Computed values

According to PET-OMat-S (machine-learned potential), Ga3AlAs3Bi in Pm has a formation energy of -0.21 eV per atom. According to GGA-PBEsol, ordered Hg₀.₅Mg₀.₅Se in R3m, no. 160 has a formation energy of -0.70 eV per atom. According to GGA-PBE, MnNi₃ in P4/mmm, no. 123 (remark: not the ground state) has a formation energy of 0.02 eV per atom. According to r²SCAN, ordered In₀.₅Ga₀.₅Te in I222, no. 23 (remark: doubtful: it includes the strain energy of another functional's geometry) has a formation energy of -0.30 eV per atom. At the GGA-PBE level, Ni2Ag3Al3 in P4mm (remark: doubtful: it includes the strain energy of another functional's geometry) shows a formation energy of -0.08 eV per atom. According to LDA, ordered SnS₀.₂₅Se₀.₇₅ in Pm, no. 6 (remark: doubtful: it includes the strain energy of another functional's geometry) has a formation energy of -0.44 eV per atom. According to PET-MAD-S 1.6 (machine-learned potential), ordered CuS₀.₈Te₀.₂ in Cm, no. 8 has a formation energy of -0.25 eV per atom. At the LDA level, Cd6Se5Te in Cm shows a formation energy of -0.50 eV per atom.